Computed values

According to GGA-PBEsol, oxygen replacing nitrogen (ON) (next to 4 Hf, 1 Mo and 1 Ti) in Hf$_2$TiMoN$_2$ (space group Amm2, no. 38) (1 out of 8) has a density of states within about 0.4 eV of the Fermi level of 0.565 states/eV per atom.
At the HSE level, the (0 0 1) face of HfAg (space group P4/nmm, no. 129) (6.5 Å slab) shows a work function of 3.96 eV.
At the vdW-DF-cx level, Sc$_3$As$_2$S (space group C2/c, no. 15) (remark: doubtful: it includes the strain energy of another functional's geometry) shows a formation energy of -1.74 eV per atom.
At the GGA-PBEsol level, a neutral V vacancy (site 1 of 4) in V15Al (space group Pm-3m) (32-atom cell) shows a density of states within about 0.4 eV of the Fermi level of 1.418 states/eV per atom.
According to HSE06+BSE, the (1 1 0) face of BaMgH$_4$ (space group Cmcm, no. 63) (3.9 Å slab) has a binding energy of the lowest direct exciton of 1.615 eV and an energy of the lowest bright exciton of 2.646 eV.
At the HSE level, the (1 0 0) face of Ti$_4$Fe (space group I4/m, no. 87) (14.1 Å slab) shows a work function of 3.82 eV.
At the LDA level, the (0 1 0) face of ScAgSe$_2$ (space group P2$_1$2$_1$2$_1$, no. 19) (9.8 Å slab) shows an electron affinity of 4.81 eV.
At the r²SCAN level, the (1 0 1) face of Co$_2$Ni (space group I4$_1$/amd, no. 141) (10.3 Å slab) shows a work function of 4.50 eV.
According to optPBE-vdW, Mg$_2$Zn$_3$S$_4$Se (space group I$\bar{4}$m2, no. 119) has an electron effective mass of 0.20 electron masses.
At the HSE level, Bi substituting for Te in AgCuAl2Te4 (space group I-4) (1 in 16) shows a theoretical widest gap near the Fermi level of 1.454 eV and a theoretical gap between filled and empty levels of 0.000 eV.
At the HSE level, tristrontium aluminate (space group I4/mmm, no. 139) shows a lattice constant a of 3.744 Å, a lattice constant c of 20.16 Å, a density of 4.851 g/cm³, a mean distance to the nearest neighbour of 2.033 Å and a shortest distance between two atoms of 1.790 Å.
According to r2SCAN+D3(BJ), neutral oxygen at an interstitial site (O$_{i}$) in Hf$_2$Se$_3$Te (space group P2/m, no. 10) (24-atom simulation cell, with respect to the elemental phases) (remark: doubtful) has a formation energy of -2.13 eV.
According to GGA-PBEsol, fluorine replacing sulfur (FS) (6-fold site) in Nb$_3$S$_4$ (space group P6$_3$/m, no. 176) (1 out of 16) has a substitution energy of -0.20 eV.
At the HSE level, gallium replacing indium (GaIn) in LaCuIn (space group P31m, no. 157) (1 out of 9) shows a substitution energy of 0.10 eV.
According to r²SCAN, a neutral In vacancy (site 2 of 2) in Mg5AgIn4 (space group P4/mmm) (40-atom cell) has a density of states within about 0.4 eV of the Fermi level of 0.339 states/eV per atom.
According to HSE, Pu3Ga (space group Pm-3m) (remark: not the ground state) has a density of states within about 0.2 eV of the Fermi level of 0.591 states/eV per atom, a spin polarisation near the Fermi level of 16.65 % and a largest spin moment on one atom of 5.285 μB.
At the HSE level, the (0 1 0) face of La$_5$IrGa$_2$ (space group Pbam, no. 55) (6.0 Å slab) (remark: doubtful: it includes the strain energy of another functional's geometry) shows a surface energy of 0.80 J/m².
At the SevenNet-0 (machine-learned potential) level, bismuth replacing carbon (BiC) in copper(I) tetracyanoborate (space group P$\bar{4}$3m, no. 215) (1 out of 16) shows a substitution energy of 3.75 eV.
According to r²SCAN, the (0 1 0) face of MnCu$_2$Zn$_6$ (space group C2/m, no. 12) (3.8 Å slab) (remark: not the ground state) has a magnetic moment of 0.48 μB per atom.
At the LDA level, Zr$_2$V$_3$Ir (space group R$\bar{3}$m, no. 166) (remark: doubtful: the average over energy may be far from the value at the Fermi level itself, and can even change the other way) shows a density of states within about 0.4 eV of the Fermi level of 0.902 states/eV per atom.
At the GGA-PBEsol level, Mn2CoNi (space group I-4m2) (remark: doubtful; without LO-TO splitting) shows a highest zone-center phonon of 277 cm⁻¹.
According to r²SCAN, Ga$_3$NPSb (space group C2, no. 5) has a density of states within about 0.4 eV of the Fermi level of 0.188 states/eV per atom.
According to r²SCAN, Cu3Au-type Mg$_3$In has a density of states within about 0.4 eV of the Fermi level of 0.362 states/eV per atom.
According to HSE, LuAl$_3$C$_3$ (space group P6$_3$/mmc, no. 194) has a theoretical widest gap near the Fermi level of 0.693 eV and a theoretical gap between filled and empty levels of 0.693 eV.
At the HSE06+D3(BJ) level, Rh substituting for Te in InSiTe3 (space group P-31m) (1 in 18) (remark: doubtful: it includes the strain energy of another functional's geometry) shows a substitution energy of 1.53 eV.
According to WC, the (010) surface of Y2Se2Te (space group Immm) (8.4 Å film) has a theoretical smallest direct gap of 1.699 eV.
According to BEEF-vdW, HfRh$_2$Ga (space group P4/mmm, no. 123) has a density of states within about 0.4 eV of the Fermi level of 0.506 states/eV per atom.
At the r²SCAN level, a (110)-oriented slab of K$_2$CuO$_2$ (thickness t ≈ 11 Å (ordered-cell indices)) shows an ionization energy of 3.62 eV.
At the HSE level, tin replacing calcium (SnCa) in scheelite calcium tungsten oxide (doped with 25% tin) shows a lattice constant a of 5.309 Å, a lattice constant c of 11.52 Å, a mean distance from the doped site to its 8 nearest neighbours of 2.547 Å and a change in volume per atom of 2.829 %.
According to r²SCAN, the (11$\bar{2}$0) face of alpha-molybdenum diboride (space group P6/mmm, no. 191) (6.0 Å slab) has a density of states within about 0.2 eV of the Fermi level of 0.514 states/eV per atom.
According to GGA-PBEsol, Fe$_3$Pd$_5$ (space group P4/mmm, no. 123) has a lowest optical phonon at the zone centre (negative if imaginary) of 66.70 cm⁻¹.
According to r²SCAN, copper replacing nickel (CuNi) in L12 Ni$_3$Fe (1 out of 24) has a density of states within about 0.4 eV of the Fermi level of 0.606 states/eV per atom, a spin polarisation near the Fermi level of -56.51 %, a net spin moment of the cell of 41.31 μB and a largest spin moment on one atom of 3.209 μB.